Calculated properties

Q: What does PBEsol give for O incorporated on the N sublattice (site 6 of 6) in Zr3Hf4CN6 in Cm, monoclinic (1 in 18)?
A: The substitution energy is -1.2 eV.

Q: What does PBEsol give for Si substituting for P (site 2 of 2) in Ga6P5As in P31m (1 in 15) (remark: doubtful)?
A: The substitution energy is 1.6 eV.